Computed values

Compound; System; Theory; Remark; Result
amorphous oxide with a metal composition of In:Ga:Zn = 1:3:6; "In atom (bonded to 5 O; to 6 O without the defect; 2.45 Å from the defect) at an O vacancy (charge 0; the missing O was bonded to 3 In and 1 Zn; nearest metals In at 2.0 Å, Zn at 2.4 Å, In at 2.5 Å, In at 2.5 Å and In at 3.0 Å)"; HSE06 on r2SCAN geometries; "such values missed their lab check, which had only other elements; a learned potential made the glass; it may ionize in a larger cell"; quadrupole coupling C_Q of ¹¹⁵In -206 MHz
formation of [Mo(HPO4)(H2O)5]⁺ and H2O from [Mo(H2O)6]³⁺ and HPO4²⁻ in aqueous solution; ligand, in any protonation state: phosphate; PBE0-D3(BJ)/SMD//B3LYP-D4 with 12 explicit outer waters; "the same calculation in ωB97M-V/SMD missed its lab check; the method's mean absolute error on like measurements is 3.3 log units"; log10 of the binding constant at 25 °C 8.1
O vacancy near the interface of HfO2/SiO2 on Si(001) (model 2); depth 3.7 Å into a-HfO2 from the second SiO2–HfO2 interface (interface 3), bonded to 3 Hf; HISS; "one site in one model; shallow levels aren't counted; a lower structure may be missing"; "stable charge with the Fermi level at the VBM of Si 2 e; stable charge with the Fermi level at the CBM of Si 0.00 e"
shorted FeCAP made of (001)-oriented Pca21 Hf0.5Zr0.5O2 and (111)-oriented, nitrogen-terminated TiN electrodes; 8 cation planes thick, ordered alloy, rock-salt TiN strained to fit the film, abrupt single-domain model, polarization counted from cubic fluorite, with 1/2 O removed for each outermost cation at its top interface; LDA on r2SCAN+rVV10 geometries; "not checked against measurements; an electrode reconstructed"; "difference between the polarities in the two interfaces' mean electron barrier (polarized up minus down) -0.72 eV; energy difference between the polarities (polarized up minus down) 0.49 J/m²"